Calculated properties

At the r²SCAN molecular dynamics level, the recoil ejection of O from the surface of fluorinated rutile SnO2(110), with 4.7 terminal F and 4.7 bridging F per nm² (1.29 nm² slab at 0 K, O launched along the outward normal from 2.02 Å below the top atom, 3 bonds to substrate Sn) (remark: not checked against measurements) shows an est. post-escape outward K.E. of O (recoil energy 9.171 eV) of 0.71 eV and an est. post-escape outward K.E. of O (recoil energy 10.36 eV) of 2.26 eV.

According to r²SCAN molecular dynamics, the recoil ejection of O from the surface of monolayer of MoS2, then modified (S replaced by 2 O: 2.9 per nm²) (kick along the outward normal to the O atom, which has 1 O-Mo bond to the surface and is outermost, 1.40 nm² cell at 0 K) (remark: not checked against measurements) has an est. post-escape outward K.E. of O (recoil energy 7.327 eV) of 0.19 eV and an est. post-escape outward K.E. of O (recoil energy 9.142 eV) of 2.29 eV.

At the r²SCAN molecular dynamics level, the recoil ejection of O from the surface of uncovered IrO2(110) substrate (1.20 nm² slab at 0 K, outermost O launched along the outward normal, 2 bonds to substrate Ir) (remark: not checked against measurements; r2SCAN probably overstates the slab's magnetism) shows an est. post-escape outward K.E. of O (recoil energy 5.914 eV) of 0.16 eV and an est. post-escape outward K.E. of O (recoil energy 8.132 eV) of 2.44 eV.